Calculated properties

hexagonal Ag2 As1 Ba2 Sb1(11-20) surface (space group No. 187), 9.4 Å film
functional: DFT-PBEsol
surface energy: 0.75 J/m²

hexagonal Fe5 Ge3 (space group No. 193), Al on the Fe site (AlFe) (8-fold site), 1 in 20
functional: r2SCAN+rVV10
remark: doubtful: it includes the strain energy of another functional's geometry
ΔE_sub: 0.75 eV